DFT results

| Crystal | Symmetry | Case | Theory | Cubic anharmonic force as a percentage of the harmonic force at classical thermal displacements | Percentage contribution of four-phonon processes to the scattering of heat-carrying phonons | Percentage of lattice thermal conductivity from wave-like tunnelling |
|---|---|---|---|---|---|---|
| WC-type MoN | P-6m2 | at 300 K | DFT-r2SCAN | 18 | 2 | 1 |
| K4EuP2S8 | Ibam | at 300 K | r²SCAN+rVV10 | 20 | 22 | 41 |
| Rb2CaEuSb2 | P-4m2 | T = 300 K | r²SCAN+rVV10 | 22 | 18 | 5 |
| Lu3(SeO3)4F | P63 | at 300 K | DFT-r2SCAN | 15 | 28 | 27 |